First-principles data

## Co5Pt6Cu (Cmmm)
PBEsol results
average volume per atom: 13.0 A^3/atom

## Sr2Ir3PtGa4 (P-4m2), point defect Si_Ga (site 1 of 3), sublattice concentration 1/16
r2SCAN results
substitution energy E_sub: -0.44 eV